single Mn adatom on free-standing pristine graphene under 4% biaxial tensile strain by r2SCAN+rVV10 (remark: not checked against measurements; assumes that the spin changes freely) -> barrier to pass through the sheet from where it lands 5.63 eV
one Re atom on free-standing pristine monolayer 1T-PtSe2 by r2SCAN+rVV10 (remark: not checked against measurements; may not be converged; a trap on the path costs more to leave) -> barrier to pass through the sheet from where it lands 0.01 eV